1. amorphous mixed oxide of indium, gallium and zinc in the atomic proportions 2:2:1, In atom (bonded to 5 O; 3.78 Å from the defect) at interstitial H (charge -1; as a hydroxyl; nearest metals Zn at 2.5 Å, In at 2.7 Å, Zn at 2.7 Å, In at 3.0 Å and Ga at 3.1 Å): DFT-r2SCAN (remark: not checked against measurements; a learned potential made the glass; metals trap two of the electrons, and in HSE06 such forms are almost never as stable as charge +1; without the cell's charged background, about 0.2 eV higher per unit of positive charge; with the core hole its sign may differ) In 1s BE shift (initial state only) vs. mean In BE of the defect-free film -0.23 eV, In 1s binding energy shift in the initial-state approximation, relative to the same atom without the defect 0.11 eV
2. N on O's site in amorphous Ga-Zn oxide (Ga:Zn = 5:1), at an O site originally bonded to Ga at 1.90 Å, Ga at 1.92 Å, Zn at 2.01 Å, Zn at 2.12 Å: DFT-HSE06 (remark: a learned potential made the glass; not checked against measurements, and a related check on crystals missed; one site in one model) reaction energy ΔE for V_O (charge 0) + ½N₂ → filled site (charge -1) with EF at the conduction band minimum (negative if favourable) -0.74 eV, reaction energy ΔE for V_O (charge +2) + ½N₂ → filled site (charge -1) with EF at the conduction band minimum (negative if favourable) -2.43 eV
3. CNb₂P MAX phase, r²SCAN geometry: LAK + Boltzmann transport with a constant mean free path (remark: not checked against measurements) orbital magnetoresistance with the field perpendicular to the current (three-axis average, field × mean free path = 100 T nm) 1.2 %, orbital magnetoresistance with the field perpendicular to the current (three-axis average, field × mean free path = 1000 T nm) 31 %, longitudinal orbital MR (three-axis average, field × mean free path = 100 T nm) 0.41 %, longitudinal orbital MR (three-axis average, field × mean free path = 1000 T nm) 12 %
4. reduced-density amorphous InGaZnO₄ (ρ = 4.75 g cm⁻³), Zn atom (bonded to 4 O; 3.57 Å from the defect) at an O vacancy (charge 0; the missing O was bonded to 3 In and 1 Ga; nearest metals In at 2.0 Å, Ga at 2.0 Å, In at 2.2 Å, In at 2.5 Å and Zn at 3.5 Å): DFT-r2SCAN (remark: not checked against measurements; a learned potential made the glass; with the core hole its sign may differ) Zn 1s BE shift (initial state only) vs. mean Zn BE of the defect-free film 0.29 eV, Zn 1s binding energy shift in the initial-state approximation, relative to the same atom without the defect 0.00 eV